Formula	Case	Method	Result
first transition state in the aqueous cleavage of the Ge-Ge bond of Ge(OH)F2-GeH3 (a cluster model of germanium) by HF	3 further explicit waters, etchant at 1 mol/L, associative path; at this point: Ge-F forms and H transfer	ωB97M-V/SMD//B3LYP-D4	Wiberg bond index of the Ge–Ge bond to the leaving group 0.90; intrinsic atomic orbital (IAO) charge on the Ge center 1.42 e; intrinsic atomic orbital (IAO) charge of the departing germanium 0.33 e; Wiberg bond index of the forming Ge–F bond 0.16
second transition state in the aqueous cleavage of the Ge-Ge bond of Ge(GeH3)(OH)2-GeH3 (a cluster model of germanium) by water	4 further explicit waters, in pure water, associative path; at this point: Ge-Ge breaks	ωB97M-V/SMD//B3LYP-D4	Wiberg bond index of the Ge–Ge bond to the leaving group 0.18; intrinsic atomic orbital (IAO) charge on the Ge center 1.29 e; intrinsic atomic orbital (IAO) charge of the departing germanium -0.38 e
intermediate in the aqueous cleavage of the Ge-Ge bond of GeH-Ge at a corner of a ten-atom cage cut from germanium and capped with H, as on a (111) face (a cluster model of germanium) by F⁻	3 further explicit waters, etchant at 1 mol/L, direct path with no adduct; at this point: with the bond broken and a new group on the center	ωB97M-V/SMD//B3LYP-D4	Wiberg bond index of the Ge–Ge bond to the leaving group 0.11; intrinsic atomic orbital (IAO) charge on the Ge center 0.50 e; intrinsic atomic orbital (IAO) charge of the departing germanium -0.26 e; WBI of the newly formed Ge–F bond 0.40